DFT results

When FeCo3PtNi3 (P-4m2) is calculated with EAM (force field), the average volume per atom is 11 Å^3/atom.

When Cd1 O2 Sn1 (P4/mmm, no. 123) is calculated with CHGNet 0.3.0 (machine-learned potential), the average volume per atom is 15 Å^3/atom.